{"compound": "BaSe2S", "space_group": "P-421m", "method": "PBEsol", "lowest zone-centre optic mode frequency (negative when imaginary) [cm-1]": 62.96}
{"compound": "Pt2Si3", "space_group": "P63/mmc", "system": "Si-site Fe (Fe_Si) (6-fold site), 16.7% Fe", "method": "LDA", "DOS within ~0.4 eV of E_F [states/eV per atom]": 0.446, "spin polarization near the Fermi level [%]": -9.96, "net spin magnetisation per cell [Bohr magnetons]": 2.852, "maximum site-projected spin moment [Bohr magnetons]": 2.770}
{"compound": "LiAgCu4Ga2S8", "space_group": "Amm2", "method": "optPBE-vdW", "remark": "doubtful: it includes the strain energy of another functional's geometry", "E_form [eV atom⁻¹]": -0.5}
{"compound": "MgZn2Cd2HgTe6", "space_group": "Cm", "method": "PBEsol", "E_form [eV atom⁻¹]": -0.4}
{"compound": "hexagonal HoH3O3", "system": "(0001) face, 3.5 Å film", "method": "PBEsol", "magnetic moment [μB per atom]": 0.6}
{"compound": "In4AlP3Sb2", "space_group": "Imm2", "method": "PBEsol", "E_form [eV atom⁻¹]": -0.2}
{"compound": "V5Cr4", "space_group": "I4/mmm", "method": "PBEsol", "E_form [eV atom⁻¹]": -0.1}
{"compound": "W2CrSe4Te2", "space_group": "P3m1", "method": "HSE06", "remark": "not the ground state; doubtful", "theoretical largest gap near E_F [eV]": 1.164, "theoretical occupied-unoccupied gap [eV]": 1.164}
{"compound": "WTiMo2Te8", "space_group": "P-6m2", "system": "neutral W vacancy (V_W), 48-atom cell", "method": "OFR2", "DOS within ~0.4 eV of E_F [states/eV per atom]": 0.390}
{"compound": "InTiO2", "space_group": "C2/m", "method": "r2SCAN", "a [Å]": 5.731, "lattice parameter b [Å]": 3.308, "lattice constant c [Å]": 6.332, "mass density [g/cm3]": 5.648, "mean nearest-neighbour distance [Å]": 2.013, "average bond length from Ti to its 2 closest atoms [Å]": 1.955}
{"compound": "Sr4TeS3", "space_group": "Pm-3m", "method": "PBEsol+D3(BJ)", "cell volume per atom [Å^3/atom]": 28}
{"compound": "Sc2ZrPd3", "space_group": "P4/mmm", "system": "neutral Zr vacancy, 24-atom cell", "method": "PBEsol", "DOS within ~0.4 eV of E_F [states/eV per atom]": 0.773}
{"compound": "AgNCO", "space_group": "Cmcm", "system": "O-site Si (Si_O), 8.33% Si", "method": "r2SCAN+rVV10", "a [Å]": 3.723, "lattice parameter b [Å]": 10.88, "lattice constant c [Å]": 5.796, "average distance from the dopant site to its nearest neighbor [Å]": 1.737, "ΔV/V (per-atom volumes) [%]": 2.673}
{"compound": "InAl4P4As", "space_group": "R3m", "system": "(11-20) face, 4.0 Å film", "method": "HISS", "ionization potential (IP) [eV]": 6.7}
{"compound": "TiNb2Ru6Al3", "space_group": "I4/mmm", "system": "neutral Ru vacancy (V_Ru) (next to 4 Al, 2 Nb and 2 Ti), 24-atom cell, from the pure elements", "method": "r2SCAN", "formation enthalpy [eV]": 2.4}
{"compound": "CdSnAsSb", "space_group": "R3m", "method": "optB86b-vdW", "remark": "doubtful: it includes the strain energy of another functional's geometry", "E_form [eV atom⁻¹]": 0.0}